Computed values

* polar Pca2₁ phase of HfO2 with 3.12 cat.% Sc and 3.12 cat.% V, σ = 0, Hf30ScVO64 SQS (one configuration), monodomain, direction 1 = longest axis, direction 3 = +P defined from the fluorite structure: r2SCAN (remark: not checked against measurements) elastic stiffness constant C11 320 GPa, elastic stiffness constant C22 395 GPa, elastic stiffness constant C33 394 GPa, elastic stiffness constant C23 126 GPa, elastic stiffness constant C13 90 GPa, elastic stiffness constant C12 120 GPa